First-principles data

Q: What does r2SCAN+U give for tetragonal BiLaO3 in P4/nmm, tetragonal?
A: The crystal density is 7.55 g/cm³ and the energy above the convex hull of competing phases is 58 meV per atom.

Q: What does r2SCAN give for rhombohedral Li6O7Si2 in R-3, rhombohedral?
A: The crystal density is 1.88 g/cm³, the energy above the convex hull of competing phases is 119 meV per atom and the E_coh per atom is 5.08 eV/atom.

Task: estimate the PBEsol result for KNaSr4Si4P2N12 in P21.
Answer: crystal density 3.85 g/cm³ and energy above the convex hull of competing phases 40 meV per atom

Task: estimate the r2SCAN result for Ti3Sn8GeO16 in C222.
Answer: crystal density 5.54 g/cm³, energy above the convex hull of competing phases 40 meV per atom and E_coh per atom 5.23 eV/atom